First-principles data

Ta3NbMo2 (P4/mmm) / PBEsol / atomic volume 16.7 Å³ per atom
niobium indium gallium boride (Nb₄InGaB₂) (P-6m2, #187), Pb on the In site, 1 in 4 / vdW-DF3-opt1 / D(E) averaged from about 0.4 eV below to about 0.4 eV above EF 0.352 states/eV per atom
Zr4CO (Pnc2), neutral O vacancy, 24-atom cell / PBEsol / D(E) averaged from about 0.4 eV below to about 0.4 eV above EF 0.798 states/eV per atom
Ge₆SnSi₃C₆ (Pm, #6) / HSE06 / calculated energy gap 0.91 eV
Mg₂Cd₃S₄Se (R3m, #160), (11-20) face, 4.1 Å film / HSE12s / ionization potential 6.69 eV
Sr2AgAl (P21/m), (010) surface, 4.7 Å film / HSE12s (remark: doubtful: it includes the strain energy of another functional's geometry) / surface energy 0.57 J m⁻²
SnSeTe (C2/m), (100) surface, 17.5 Å film / PBEsol / workfunction 5.13 eV
HfS₂ (hafnium disulfide) (R-3m, #166), two-dimensional structure, 4 layers / HSE12 / CBM effective mass 0.42 m_0
WIr₂Rh intermetallic (Amm2, #38), neutral antisite Rh on the W sublattice (site 2 of 2), 32-atom cell, from the pure elements / vdW-DF-C09 (remark: doubtful: it includes the strain energy of another functional's geometry) / ΔEf 1.68 eV
Mg₂Cd₄Se₃Te₃ (Cm, #8), Zn on the Mg site (next to 3 Se and 1 Te), 1 in 6 / LDA (remark: doubtful: it includes the strain energy of another functional's geometry) / ΔE_sub 1.54 eV
Cs₃TlCd₂Ti₂O₈ (P-4, #81) / r²SCAN / E_form -2.16 eV/atom
FeSO₄ (ferrous sulfate) (Pmn2₁, #31) / MGGAC (remark: not the ground state) / maximum site-projected spin moment 3.732 μB [lab value: FeSO4 (orthorhombic, Cmcm): ordered moment 4.1 μB (for Fe, 4.2 K)]